Computed values

Formula & Space group & Case & Method & Remark & Ionization energy [eV] \\
\hline
KYGeS4(10-4) & P21 & top layer K (out of K2Y2), then S, half a layer of K2Y2, Ge, 3 S, S, 3 S, Ge, KY2 (out of K2Y2) and Ge, from the bulk band edges & r2SCAN+rVV10 & - & 4.25 \\
Nd$_{2}$HgO$_{4}$ (311) surface & C2/m, monoclinic & top layer 0.5 O (out of NdO), then a half layer of Hg, O, NdO$_{0.5}$ (out of NdO) and NdO, from the bulk band edges & DFT (r2SCAN) & 4f levels left out & 5.79 \\
β-Bi$_{2}$Ti$_{4}$O$_{11}$ (40-3) surface & - & top layer O, then O and O, from the bulk band edges & DFT (r2SCAN) & - & 7.39 \\
goethite (FeO(OH)) & - & (001) face, top layer H, then a half layer of O, a half layer of O and Fe, from the bulk band edges & hybrid DFT (HSE06) & - & 7.90 \\
chalcopyrite MgSiAs$_{2}$ (001) surface & - & top layer a half layer of As, then MgSi, from the bulk band edges & hybrid DFT (HSE06) & - & 5.74 \\
Ba$_{2}$La$_{2}$NiTe$_{2}$O$_{12}$ (10-17) surface & R-3, rhombohedral & top layer O, then O, a half layer of Ni, BaLa, TeO, O and O, from the bulk band edges & r2SCAN+U & - & 5.97 \\
Y$_{2}$Si$_{9}$B$_{36}$C (20-1) surface & Cm, monoclinic & top layer a half layer of Y, then Si$_{3}$B$_{3}$C, from the bulk band edges & DFT (r2SCAN) & - & 4.84 \\
pyrite-type ZnS$_{2}$ (110) surface & - & top layer ZnS$_{2}$ (out of Zn$_{2}$S$_{2}$), then S, from the bulk band edges & hybrid DFT (HSE06) & - & 5.74 \\
BaSrAg$_{2}$P$_{2}$ (10-12) surface & P-3m1, trigonal & top layer P, then Ag, from the bulk band edges & r2SCAN+rVV10 & - & 2.95 \\
Li4TeO5 & P-1 & (-111) surface, ending in Li over Li and O, from the bulk band edges & DFT (r2SCAN) & - & 6.33 \\
Zr$_{2}$Ru$_{3}$Sb$_{2}$ (01-12) surface & R3m, rhombohedral & top layer a half layer of Ru, then 2 Sb, from the bulk band edges & hybrid DFT (HSE06) & - & 4.64 \\
Al2AsP & P-4m2 & (001) surface, ending in half a plane of Al over P, from the bulk band edges & hybrid DFT (HSE06) & - & 5.87 \\
TiAuIn & F-43m & (110) surface, ending in TiAuIn over TiAuIn, from the bulk band edges & hybrid DFT (HSE06) & - & 4.74 \\
K$_{4}$Mo$_{2}$O$_{6}$S$_{2}$·3H$_{2}$O (10-1) surface & C2/c, monoclinic & top layer a half layer of O, then a half layer of H, a half layer of O, O, H, a half layer of H, MoO, H, a half layer of O and K, from the bulk band edges & DFT (r2SCAN) & - & 7.40 \\
Cu$_{2}$FeSiSe$_{4}$ (110) surface & I-42m, tetragonal & top layer Se, then 2 Cu, from the bulk band edges & DFT (r2SCAN) & - & 5.60 \\
K$_{2}$Nd(NO$_{3}$)$_{5}$·2H$_{2}$O (110) surface & Fdd2, orthorhombic & top layer O (out of O$_{3}$H), then O, NO (out of NO$_{2}$), a half layer of N, O (out of NO$_{2}$), OH, O$_{2}$H, K, NO$_{2}$, O$_{2}$H (out of O$_{3}$H) and O$_{2}$H, from the bulk band edges & hybrid DFT (HSE06) & 4f levels left out & 8.67 \\